Computed values

- W3MoO12 [P4/mmm]: DFT (PBEsol) lowest optical phonon at the zone centre (negative if imaginary) -391.3 cm⁻¹
- BiCuNa2F6 [#123]: PET-MAD-S 1.6 (machine-learned potential) lowest optical phonon at the zone centre (negative if imaginary) -106.6 cm⁻¹
- Bi2Ga2AlN5 [I-4m2]: PET-OMAD-S (machine-learned potential) lowest optical phonon at the zone centre (negative if imaginary) -114.7 cm⁻¹
- ordered ZnS0.5Se0.5 [#115]: DFT (LDA) lowest optical phonon at the zone centre (negative if imaginary) 80.39 cm⁻¹
- ScInN2 [P3m1]: DFT (LDA) lowest optical phonon at the zone centre (negative if imaginary) 123.4 cm⁻¹, mean electronic relative permittivity 6.822, long-wavelength refractive index (mean over directions) 2.612
- SrVPb2 [I4/mmm]: DFT (PBEsol) lowest optical phonon at the zone centre (negative if imaginary) -54.03 cm⁻¹
- Ga4AlYN6 [#8]: SevenNet-l3i5 (machine-learned potential) lowest optical phonon at the zone centre (negative if imaginary) 131.0 cm⁻¹
- hcp Cu, +2.4% (11-20) biaxial strain, out-of-plane dimension fixed: ADP (force field) lowest optical phonon at the zone centre (negative if imaginary) 95.99 cm⁻¹
- SnNbCa2O6 [#25]: SevenNet-l3i5 (machine-learned potential) lowest optical phonon at the zone centre (negative if imaginary) -49.56 cm⁻¹
- BiKO2 [#166], at 5 GPa: PET-MAD-S 1.6 (machine-learned potential) lowest optical phonon at the zone centre (negative if imaginary) 25.20 cm⁻¹
- cubic AlSb, under uniaxial strain of -1% in the [111] direction: DFT (PBE) lowest optical phonon at the zone centre (negative if imaginary) 305.9 cm⁻¹
- Bi3AsSeTe5 [#8]: PET-OMAD-S (machine-learned potential) lowest optical phonon at the zone centre (negative if imaginary) 38.22 cm⁻¹
- CdSbS2Br [#12], +3% axial strain along [100] at fixed cross-section: DFT (PBEsol) lowest optical phonon at the zone centre (negative if imaginary) 31.31 cm⁻¹, mean electronic relative permittivity 8.806, long-wavelength refractive index (mean over directions) 2.967
- MoNi6Si6 [#191]: GFN1-xTB (tight binding) lowest optical phonon at the zone centre (negative if imaginary) -101.8 cm⁻¹
- Ga2SiTe [P3m1], +2% biaxial strain in the (0001) plane: PET-OMat-S+D3(BJ) (machine-learned potential) lowest optical phonon at the zone centre (negative if imaginary) 45.10 cm⁻¹
- orthorhombic ScLaO3 [#62], +4.5% axial strain along [100] at fixed cross-section: MACE-MPA-0 (machine-learned potential) lowest optical phonon at the zone centre (negative if imaginary) 82.02 cm⁻¹
- Sn2Mn4CN [#164]: PET-OMat-S (machine-learned potential) lowest optical phonon at the zone centre (negative if imaginary) 59.55 cm⁻¹
- tetragonal YPO4, [100]–[001] shear strain: +6.75%: DFT (LDA) lowest optical phonon at the zone centre (negative if imaginary) 78.15 cm⁻¹
- TaSi [#65]: DFT (r2SCAN) lowest optical phonon at the zone centre (negative if imaginary) -96.22 cm⁻¹
- NbTaY2O8 [#5], under uniaxial strain of -0.75% in the [001] direction: MACE-MPA-0 (machine-learned potential) lowest optical phonon at the zone centre (negative if imaginary) 112.2 cm⁻¹
- wurtzite AlN [#186], under uniaxial strain of +1% in the [11-20] direction: MEAM (force field) lowest optical phonon at the zone centre (negative if imaginary) 196.7 cm⁻¹
- MoTe2, 2D slab: DFT (LDA) lowest optical phonon at the zone centre (negative if imaginary) 120.0 cm⁻¹
- CaF2-type CoSi2, under biaxial strain of +1.2% in the (001) plane: DFT (PBE) lowest optical phonon at the zone centre (negative if imaginary) 310.0 cm⁻¹
- Al4GaYN6 [#8]: PET-OMAD-S+D3(BJ) (machine-learned potential) lowest optical phonon at the zone centre (negative if imaginary) 106.8 cm⁻¹
- Zn5S2Se2Te [#107]: PET-MAD-S 1.6 (machine-learned potential) lowest optical phonon at the zone centre (negative if imaginary) -39.34 cm⁻¹
- hcp Sr [P63/mmc]: PBE+D3 lowest optical phonon at the zone centre (negative if imaginary) 37.77 cm⁻¹
- scheelite-type NaO4I: MACE-MPA-0 (machine-learned potential) lowest optical phonon at the zone centre (negative if imaginary) 77.96 cm⁻¹
- hexagonal HgO, under uniaxial strain of +0.75% in the [1-100] direction: r2SCAN+D3(BJ)-ATM lowest optical phonon at the zone centre (negative if imaginary) 39.17 cm⁻¹, mean electronic relative permittivity 5.476, long-wavelength refractive index (mean over directions) 2.340 [measured: unstrained HgO (yellow, Pnma): refractive index = 2.37]
- PbOS [#129]: PBE+D3(BJ) lowest optical phonon at the zone centre (negative if imaginary) -131.2 cm⁻¹
- VAlSr2O6 [#123]: PET-OMat-S (machine-learned potential) lowest optical phonon at the zone centre (negative if imaginary) -264.0 cm⁻¹
- Ag3Ni [#123], under uniaxial strain of -1% in the [110] direction: DFT (PBEsol) lowest optical phonon at the zone centre (negative if imaginary) 91.55 cm⁻¹
- rock-salt TiN, under uniaxial strain of +1% in the [110] direction: DFT (PBEsol) lowest optical phonon at the zone centre (negative if imaginary) 523.1 cm⁻¹